DFT results

Compound	System	Theory	Remark	Binding energy E$_b$ of the nitrogen 1s level with respect to the vacuum level of the surface without adsorbates (calibrated to one measured line) [eV]	ΔE$_B$(N 1s) relative to the substrate line [eV]	Initial-state contribution to the N 1s core-level shift relative to the substrate peak [eV]	Final-state component of the N 1s CLS (referenced to the substrate line) [eV]
bare β-Si3N4(0001)	surface N atom (bonded to 3 Si, and to Si of the adsorbate; 1.5 Å below the adsorbate-free surface's top heavy atom) beside the adsorbed product of the step SiCl3* → SiCl2* + Cl* (earlier: Si2Cl6 dissociates at its bond to SiCl3; SiCl3 = trichlorosilyl), coverage 0.67 per nm²	r2SCAN ΔSCF on r2SCAN+rVV10 geometries	its lab check passed, but had no case like this; the surface is metastable, as it has a lower form; the product may have lower forms	403.82	1.18	1.39	-0.21